First-principles data

HgAsP in P-1 was studied in r2SCAN+rVV10, where its lightness (L*) equals 71, its CIELAB a* (+ red, − green) equals 0.00, its CIELAB b* equals -6 and its CIELAB chroma equals 6. Within r2SCAN meta-GGA, Au2LaCa2 in Pmmn is found to have a lightness (L*) of 85, a CIELAB a* (+ red, − green) of -5, a CIELAB b* of 15 and a CIELAB chroma of 16. Within r2SCAN meta-GGA, TaHf2Sc3N6 in C2/m is found to have a lightness (L*) of 90, a CIELAB a* (+ red, − green) of -12, a CIELAB b* of 56 and a CIELAB chroma of 57. La2Au6In in P-3m1 was studied in r2SCAN meta-GGA, where its lightness (L*) equals 82, its CIELAB a* (+ red, − green) equals -3, its CIELAB b* equals 7 and its CIELAB chroma equals 8. Within r2SCAN+rVV10, HgCs2I in Cmcm is found to have a lightness (L*) of 35, a CIELAB a* (+ red, − green) of 8, a CIELAB b* of 4 and a CIELAB chroma of 9. Within r2SCAN meta-GGA, Pt6PdMg5 in Immm is found to have a lightness (L*) of 81, a CIELAB a* (+ red, − green) of 1, a CIELAB b* of 2 and a CIELAB chroma of 2. Within r2SCAN meta-GGA, Pt8SrBaB2 in P6/mmm is found to have a lightness (L*) of 79, a CIELAB a* (+ red, − green) of -3, a CIELAB b* of 7 and a CIELAB chroma of 8. AuIr3Y2Ge4 in P-4m2 was studied in r2SCAN meta-GGA, where its lightness (L*) equals 72, its CIELAB a* (+ red, − green) equals 6, its CIELAB b* equals 9 and its CIELAB chroma equals 11. Within r2SCAN meta-GGA, In2Au2PdNiZr2 in P-4m2 is found to have a lightness (L*) of 72, a CIELAB a* (+ red, − green) of -1, a CIELAB b* of -1 and a CIELAB chroma of 2. Within r2SCAN meta-GGA, AlCuPtHf in F-43m is found to have a lightness (L*) of 72, a CIELAB a* (+ red, − green) of 10, a CIELAB b* of 5 and a CIELAB chroma of 11. Sr3NiGa10 in Pmmm was studied in r2SCAN meta-GGA, where its lightness (L*) equals 78, its CIELAB a* (+ red, − green) equals 0.00, its CIELAB b* equals 1 and its CIELAB chroma equals 1. Zn17Th2 in R-3m was studied in r2SCAN meta-GGA, where its lightness (L*) equals 86, its CIELAB a* (+ red, − green) equals -2, its CIELAB b* equals 1 and its CIELAB chroma equals 2. Rb2Hg2SnI4 in I4/mmm was studied in r2SCAN+rVV10, where its lightness (L*) equals 59, its CIELAB a* (+ red, − green) equals -3, its CIELAB b* equals 5 and its CIELAB chroma equals 6. Within r2SCAN meta-GGA, ZnNi6Zr2 in C2/m is found to have a lightness (L*) of 80, a CIELAB a* (+ red, − green) of 4, a CIELAB b* of 1 and a CIELAB chroma of 4. Within r2SCAN meta-GGA, Au2PdMg3La3 in P-62m is found to have a lightness (L*) of 82, a CIELAB a* (+ red, − green) of -2, a CIELAB b* of 7 and a CIELAB chroma of 7. Ir4MgY in F-43m was studied in r2SCAN meta-GGA, where its lightness (L*) equals 87, its CIELAB a* (+ red, − green) equals 2, its CIELAB b* equals -7 and its CIELAB chroma equals 7. AlCuPdSc in F-43m was studied in r2SCAN meta-GGA, where its lightness (L*) equals 75, its CIELAB a* (+ red, − green) equals 13, its CIELAB b* equals 20 and its CIELAB chroma equals 24. Ta4Ru in I4/m was studied in r2SCAN meta-GGA, where its lightness (L*) equals 80, its CIELAB a* (+ red, − green) equals 1, its CIELAB b* equals 2 and its CIELAB chroma equals 2. Within r2SCAN meta-GGA, PdNb5 in Cmmm is found to have a lightness (L*) of 85, a CIELAB a* (+ red, − green) of 2, a CIELAB b* of 5 and a CIELAB chroma of 6. Cu2Sc5Te in I4/mcm was studied in r2SCAN meta-GGA, where its lightness (L*) equals 76, its CIELAB a* (+ red, − green) equals -2, its CIELAB b* equals 13 and its CIELAB chroma equals 13. Within r2SCAN meta-GGA, SnPd4Si3 in Pm is found to have a lightness (L*) of 78, a CIELAB a* (+ red, − green) of -1, a CIELAB b* of 0.00 and a CIELAB chroma of 1. Within r2SCAN meta-GGA, Pt6PdCa2SrB2 in R-3m is found to have a lightness (L*) of 80, a CIELAB a* (+ red, − green) of 3, a CIELAB b* of 6 and a CIELAB chroma of 6. Within r2SCAN meta-GGA, GaAg2Sr4 in R-3m is found to have a lightness (L*) of 81, a CIELAB a* (+ red, − green) of 4, a CIELAB b* of 13 and a CIELAB chroma of 13. Ag4TeS in C2/c was studied in r2SCAN meta-GGA, where its lightness (L*) equals 64, its CIELAB a* (+ red, − green) equals 1, its CIELAB b* equals 3 and its CIELAB chroma equals 4. Within r2SCAN meta-GGA, GaCaBaGe in Amm2 is found to have a lightness (L*) of 72, a CIELAB a* (+ red, − green) of 1, a CIELAB b* of 3 and a CIELAB chroma of 3. Within r2SCAN meta-GGA, RuCoFe6 in R-3m is found to have a lightness (L*) of 81, a CIELAB a* (+ red, − green) of 0.00, a CIELAB b* of 5 and a CIELAB chroma of 5. Within r2SCAN meta-GGA, ZnAgYCa in P4mm is found to have a lightness (L*) of 74, a CIELAB a* (+ red, − green) of 2, a CIELAB b* of 8 and a CIELAB chroma of 8. Sn2PdNiBa in I-4m2 was studied in r2SCAN meta-GGA, where its lightness (L*) equals 74, its CIELAB a* (+ red, − green) equals -6, its CIELAB b* equals 2 and its CIELAB chroma equals 7. Within r2SCAN meta-GGA, V2TiC3 in C2/m is found to have a lightness (L*) of 75, a CIELAB a* (+ red, − green) of 0.00, a CIELAB b* of -4 and a CIELAB chroma of 4. Within r2SCAN meta-GGA, Ga4Mg5Ge in P4/mmm is found to have a lightness (L*) of 88, a CIELAB a* (+ red, − green) of 4, a CIELAB b* of 1 and a CIELAB chroma of 4. Within r2SCAN meta-GGA, Y3Sn7 in Cmmm is found to have a lightness (L*) of 83, a CIELAB a* (+ red, − green) of 2, a CIELAB b* of 0.00 and a CIELAB chroma of 2. AuGa2Te4 in P-42m was studied in r2SCAN+rVV10, where its lightness (L*) equals 61, its CIELAB a* (+ red, − green) equals -1, its CIELAB b* equals -6 and its CIELAB chroma equals 6.